Calculated properties

At the r²SCAN+DMFT at 600 K level, VMg4O5 [#166] (double counting: following, kelvin: 600) shows a magnetic ions' share of the states at the poorer edge of the gap by DMFT, taken as 0 if there is no gap or a wide band sets it of 91 %. At the r²SCAN+U level, MoBaO3 [#123] shows a largest atomic moment of 1.05 μB, a magnetisation of 0.00 T, a size of the spin polarisation at Fermi level of 0.00 % and a lead of parallel spins over the best other order of -113 meV per magnetic atom. According to r²SCANh, MoPO4 [#2] has a calculated least direct gap of 3.27 eV, a density of 4.78 g/cm³ and an energy above competing phases of 7 meV/atom. According to r2SCAN meta-GGA, a (01-15)-oriented surface of V2Ba3O8 [#166] has a surface energy of 0.6 J/m². At the r2SCAN meta-GGA level, ZrGdO4 [#2] shows a volume of 13 Å³ per atom. At the r²SCAN+U level, V2IrO6 [#136] shows a largest atomic moment of 0.92 μB, a magnetisation of 0.13 T and a size of the spin polarisation at Fermi level of 93 %. At the r²SCAN+rVV10 level, GaSrS3 [#5] shows a net magnetic moment of 0.0 μB per atom. According to r2SCAN meta-GGA, Fe3Cr3Si2P [#189] has a net magnetic moment of 0.0 μB per atom. Experiment gives InTe (I4/mcm) a density of 6.29 g/cm³ (298 K). According to r²SCAN+rVV10, InTe [#194] has a density of 5.60 g/cm³ and a cohesive energy of 3.01 eV/atom. According to r²SCAN+U, a (010)-oriented surface of Tc3Ti5Sr8O24 [#47] has a surface energy of 1.4 J/m². At the HSE06 hybrid DFT level, AlBO3 [#12] shows a calculated band gap of 8.0 eV. According to r2SCAN meta-GGA, AlAu6Si [#121] has a net magnetic moment of 0.0 μB per atom. According to r2SCAN meta-GGA, Fe4ErSi2 [#58] has a formation energy of -0.4 eV per atom. At the r²SCAN+rVV10 level, InAgGe2As4 [#82] shows a net magnetic moment of 0.0 μB per atom. At the r2SCAN meta-GGA level, ZnGeO2 [#33] shows a density of 4.59 g/cm³, an energy above competing phases of 57 meV/atom and a cohesive energy of 4.24 eV/atom. At the r2SCAN meta-GGA level, CrLiO3 [#161] shows a formation energy of -2.0 eV per atom. At the r²SCAN+U level, FeCo2SbO6 [#33] shows a largest atomic moment of 3.87 μB, a magnetisation of 0.00 T and a lead of parallel spins over the best other order of -49 meV per magnetic atom. According to r²SCAN+rVV10, MoBiS3 [#147] has a formation energy of -0.7 eV per atom. According to r²SCAN+U, MgAs2O6 [#162] has a bulk modulus of 152 GPa. At the r2SCAN meta-GGA level, ReSc2 [#6] shows a formation energy of -0.1 eV per atom. At the r2SCAN meta-GGA level, layered TiLiO2 shows a volume of 9 Å³ per atom. At the r2SCAN meta-GGA level, MoTa2N5 [#2] shows a volume of 13 Å³ per atom. At the r²SCAN+U+rVV10 level, MoF4 [#43] shows a density of 4.27 g/cm³ and an energy above competing phases of 23 meV/atom. At the r2SCAN meta-GGA level, a (110)-oriented surface of Cr5CuS8 [#119] shows a surface energy of 0.7 J/m². According to PBEsol+DMFT at 600 K with a fixed double counting, Ti5NiMg2N8 [#166] has a magnetic ions' share of the states at the poorer edge of the gap by DMFT, taken as 0 if there is no gap or a wide band sets it of 0.00 %. According to r2SCAN meta-GGA, PtMnGe [#62] has a formation energy of -0.5 eV per atom. According to a photovoltaic cell's simulation (drift-diffusion, with HSE06's gap and AMSET on r²SCAN's bands), CdHgMg2Te4 [#31] has a cell efficiency under the lamp of 28.3 %, a fill factor under the lamp of 77 %, a short-circuit current per watt under the lamp of 465 mA/W and an open-circuit voltage under the lamp of 0.79 V. According to r²SCAN+U, ZrCr2NiO6 [#164] has a density of 4.56 g/cm³ and an energy above competing phases of 333 meV/atom. At the diffusion Monte Carlo on cohesion (with LDA's fixed nodes, against r²SCAN+rVV10) level, As2Te2Se [#166] shows a correction by diffusion Monte Carlo to the cohesive energy of -0.20 eV per atom. At the r2SCAN meta-GGA level, TiCrGe [P-62m] shows a lead of parallel spins over the best other order of 146 meV per magnetic atom. According to r2SCAN meta-GGA, TiFe4Si3 [P4/mmm] has a formation energy of -0.4 eV per atom. Experiment gives Ca2Sn (Pnma) a density of 3.47 g/cm³ (single crystal, 273 K). At the r2SCAN meta-GGA level, Ca2Sn [P4/nmm] shows a density of 3.30 g/cm³, an energy above competing phases of 94 meV/atom and a cohesive energy of 3.15 eV/atom.